[LAK on r2SCAN geometries] a-InGaZnO4 (cooling rate 270 K/ps), O atom (bonded to 1 In, 2 Ga and 1 Zn at 1.89 to 2.24 Å), undefected host, quenched structure no. 2 (remark: such values missed their lab check; a learned potential made the glass): ¹⁷O C_Q = 1.75 MHz